{"formula": "orthorhombic Rb2Cu2Ti2PN3", "sg": "Fmm2", "xc": "MACE-MPA-0 (machine-learned potential)", "ΔH_f [eV/atom]": -0.55}